Computed values

1. scandium(III) telluride (R-3, No. 148), (11-20) facet, 3.5 Å thick: EV93 electron affinity 3.77 eV
2. ScAgSn (P-6m2, No. 187), (11-20) facet, 9.3 Å thick: DFT-PBEsol work function 4.30 eV
3. Ca3Sn (P63/m, No. 176), neutral vacant calcium site (Va_Ca), cell size N_atoms = 24: DFT-r2SCAN mean outward shift of the defect site's first shell of neighbours -0.092 Å, largest shift of a host atom 0.444 Å
4. Mg5VO6 (C2/m), (010) surface, 9.0 Å film: MACE-MPA-0 (machine-learned potential) surface energy 1.48 J/m²